When an Al-on-Zr substitution paired with an Y-on-Hf substitution (AlZr–YHf) in HZO (HfZrO$_{4}$) (Pc) (polar orthorhombic phase, Hf and Zr in alternate (001) planes, charge -1, spin 1/2, about C1 symmetry, nucleus: Zr with 7 O at 2.02 to 2.40 Å, 2.4 Å from the atom with the most spin) is calculated with DD-PBE0 on HSE06 geometries (remark: this charge is never the stable one; the isotropic part lacks core polarization), the ⁹¹Zr anisotropic hyperfine coupling constant b (A∥ = a + 2b) is -0.23 MHz. When Si on Zr's site next to Si on Zr's site in monoclinic ZrO2 (P21/c) (charge -1, spin 1/2, about C1 symmetry, nucleus: Zr with 7 O at 2.08 to 2.46 Å, with the most spin) is calculated with r2SCAN on HSE06 geometries (remark: hardly checked against measurements for such a metal; this charge is never the stable one; the orbital term is left out, and may be large; the isotropic part lacks core polarization; in a test radical the isotropic part was over 25% off the all-electron value), the ⁹¹Zr anisotropic hyperfine coupling constant b (A∥ = a + 2b) is -8.66 MHz. When Ta on Hf's site next to Zr on Hf's site in monoclinic HfO2 (P21/c) (charge -1, spin 1, about C1 symmetry, nucleus: Zr with 7 O at 2.06 to 2.29 Å, part of the defect, 3.33 Å from the atom with the most spin) is calculated with r2SCAN on HSE06 geometries (remark: hardly checked against measurements for such a metal; the isotropic part lacks core polarization; in a test radical the isotropic part was over 25% off the all-electron value), the ⁹¹Zr anisotropic hyperfine coupling constant b (A∥ = a + 2b) is 1.06 MHz. We ran r2SCAN on HSE06 geometries on a S-on-N substitution paired with a Zr-on-Al substitution (SN–ZrAl) in wurtzite aluminum nitride (P6$_{3}$mc) (charge 0, spin 1, about C3v symmetry, nucleus: Zr with 4 N at 2.12 to 2.46 Å and 1 S at 2.43 Å, part of the defect and with the most spin) (remark: hardly checked against measurements for such a metal; the orbital term is left out, and may be large; the isotropic part lacks core polarization; in a test radical the isotropic part was over 25% off the all-electron value) and found that its ⁹¹Zr anisotropic hyperfine coupling constant b (A∥ = a + 2b) is -6.97 MHz. When a Zr-on-La substitution paired with a missing O atom (ZrLa–VO) in hexagonal lanthanum oxide (P-3m1) (charge 0, spin 1/2, on the O site with 4 La at a mean 2.39 Å, about Cs symmetry, nucleus: Zr with 4 O at 2.06 to 2.24 Å, part of the defect and with the most spin) is calculated with PBEsol on HSE06 geometries (remark: hardly checked against measurements for such a metal; this charge is never the stable one; the isotropic part lacks core polarization), the ⁹¹Zr anisotropic hyperfine coupling constant b (A∥ = a + 2b) is -4.72 MHz. When an oxygen divacancy (VO–VO) in zircon-type ZrSiO$_{4}$ (charge -3, spin 1/2, about C1 symmetry, nucleus: Zr with 6 O at 2.20 to 2.68 Å and 1 Zr at 3.09 Å, with the most spin) is calculated with r2SCAN on HSE06 geometries (remark: hardly checked against measurements for such a metal; the orbital term is left out, and may be large; the isotropic part lacks core polarization; in a test radical the isotropic part was over 25% off the all-electron value), the ⁹¹Zr anisotropic hyperfine coupling constant b (A∥ = a + 2b) is 12.6 MHz.